First-principles data

At the PW91 level, tetragonal hafnium oxide (under biaxial strain of -1% in the (001) plane) shows a strain energy of 4.030 meV per atom and an average of the two in-plane principal stresses (tension taken as positive) of -5.852 GPa.